Calculations on HgCd3S3Se (P3m1) (on the lattice of HgZn3S3Se) with HSE06 hybrid DFT yield a calculated Eg (direct) of 1.651 eV.